Calculated properties

## Mo2FePt9 (space group P4/mmm)
PBEsol results
remark: doubtful
volume: 15 Å³/atom

## Sr6AsP2At3 (space group C2/m)
r2SCAN results
remark: doubtful
hole mass (harmonic mean over directions): 0.807 m_e